DFT results

the step Si3H8* + F* -> SiH3SiH2SiH2* + HF* on Si-terminated tetragonal MoSi2(112) at 14.5 F per nm² precoverage (cell cross-section 1.24 nm^2) was studied in harmonic transition-state theory on optB88-vdW//rev-vdW-DF2 (remark: the same calculation in rev-vdW-DF2 missed its lab check on clean surfaces' barriers; the surface itself rearranges; the layer rearranges into a lower form than its reference; the layer has a lower arrangement that the search missed; the barrier may be far too high, as the path may not begin at the reactant's lowest pose; the layer rearranges into a higher form than its reference, and a lower one may exist; may include a further rebuilding of the surface), where its log10 of the forward rate constant in site⁻¹ s⁻¹ at 200 °C and unit coverages equals -23.2, its log10 of the forward rate constant in site⁻¹ s⁻¹ at 300 °C and unit coverages equals -17.0 and its log10 of the forward rate constant in site⁻¹ s⁻¹ at 400 °C and unit coverages equals -12.7.